When the reaction Si-H + NH3 → Si-NH2 + H2 of one molecule with one Si-H bond in hydrogenated amorphous silicon carbon nitride (SiCN:H) with 39 at.% H (model composition Si36N22C28H54) (at one 1.49 Å bond picked for a low product, with the attacked Si bonded to 1 H, 2 N and 1 C, and the leaving H to 1 Si) is calculated with r2SCAN+rVV10 (remark: barely checked against measurements; the glass is a bond-switching model; other bonds change too; probably about 0.2 eV too low, to judge by coupled cluster on molecules), the transition-state energy (relative to the free gas and the empty glass) is 1.14 eV and the activation barrier (from the molecule's lowest state beside the bond) is 1.47 eV.
We ran scalar-relativistic r2SCAN on the isolated neutral As–Lu diatomic system (lowest electronic state found) and found that its highest occupied orbital energy (0.8 Å apart) is -4.20 eV, its highest occupied orbital energy (0.9 Å apart) is -3.26 eV, its highest occupied orbital energy (1 Å apart) is -3.91 eV, its highest occupied orbital energy (1.1 Å apart) is -3.99 eV, its highest occupied orbital energy (1.2 Å apart) is -3.51 eV and its highest occupied orbital energy (1.3 Å apart) is -4.11 eV.
When gold on a lattice site in cubic diamond (C) (with the pure elements as reservoirs) is calculated with HSE (remark: not checked against measurements), the formation energy with Fermi level at valence band top (charge -2) is 23.64 eV.
We ran ωB97X-D3(BJ) on gaseous MnBr(CO)5⁺ (doublet, cation of: bromopentacarbonylmanganese) (remark: a ground state's spin is unsure) and found that its lowest Hirshfeld spin population on one carbonyl ligand is -0.01 and its highest Hirshfeld spin population on one carbonyl ligand is 0.02.
We ran r2SCAN with half a core hole on an O atom (neighbours Ga at 1.86 Å (which has 4 O), Ga at 1.90 Å (4 O), In at 2.18 Å (5 O); 2.46 Å from the defect) at an O vacancy (charge 0; the missing O was bonded to 3 In; nearest metals In at 1.6 Å, In at 2.0 Å, In at 2.2 Å, Ga at 3.0 Å and Zn at 3.2 Å) in amorphous In-Ga-Zn oxide (In:Ga:Zn = 4:2:3) (1 eV broadening, energy scale calibrated to ZnO's measured peak) (remark: not checked against measurements; a learned potential made the glass) and found that its peak cross-section of the O K-edge absorption (1st of 3 peaks) is 0.99 Mb, its peak cross-section of the O K-edge absorption (2nd of 3 peaks) is 1.25 Mb and its peak cross-section of the O K-edge absorption (3rd of 3 peaks) is 0.43 Mb.
When NH2⁻ formation from gaseous La(NH2)2 by electron-induced ion-pair dissociation, leaving La(NH2)⁺ is calculated with CCSD(T)//ωB97X-D3(BJ) (remark: not checked against measurements), the thermochemical threshold energy at 0 K is 8.47 eV.
When a C atom (bonded to 2 O and C, and to Si of the surface) of intact adsorbed acetic acid on bare Pnma-NiSi(010) (shortest cell edge along b) (coverage 0.89 per nm²) is calculated with RPBE ΔSCF on r2SCAN+rVV10 geometries (remark: its lab check passed, but had no case like this; the thin slab distorts; the surface is metastable, as it has a lower form; at best metastable, as a reacted form is lower), the core-level C 1s binding energy (from the Fermi level, calibrated to one measured line) is 286.79 eV.
When the gas-phase reaction SiH2Cl2 → SiCl2 + H2 is calculated with optB88-vdW//PBE0-D3(BJ) (remark: not checked against measurements), the reaction enthalpy at 298 K is 122.7 kJ/mol.
When the gas-phase dissociative ionization e⁻ + HfCpBr → HfCp + Br⁺ + 2 e⁻ is calculated with ωB97M-V//ωB97X-D3(BJ) (remark: not checked against measurements; a ground state's spin is unsure; spin-contaminated), the thermochemical threshold energy at 0 K is 16.46 eV.
When antipolar orthorhombic (Pbca) Hf0.5Zr0.5O2 with Dy on 12.5% of the cation sites and compensating vacancies on 3.12% of the O sites (stress-free, one quasi-random Hf14Zr14Dy4O62 cell) is calculated with r2SCAN+rVV10, the mean Bader charge of Dy is 2.20 e, the mean Bader charge of Hf is 2.72 e, the mean Bader charge of Zr is 2.68 e and the mean Bader charge of O is -1.36 e.
We ran HSE on a substitutional chlorine impurity at the selenium site in 2H-WSe2 and found that its distance from the Cl atom to its nearest neighbour, W (charge 0) is 2.47 Å and its displacement of the Cl atom from the lattice site (charge 0) is 0.09 Å.
We ran rev-vdW-DF2//r2SCAN+rVV10 on the etch step (*Ge)(*Si)(*SiCl)SiCl → the surface without it + SiCl2(g) (SiCl2 leaving, with its neighbour's Cl; Ge in place of one of the site's Si neighbours) on Si(100)-(2×1), with one Cl on each dimer atom (1.18 nm² cell) (remark: r2SCAN+rVV10 missed its lab check on barriers; for the first to leave a perfect terrace) and found that its activation barrier is 4.20 eV, its reverse barrier (from the adsorbed products) is 0.12 eV and its overall barrier (largest rise from any state to a later one, desorption included) is 4.63 eV.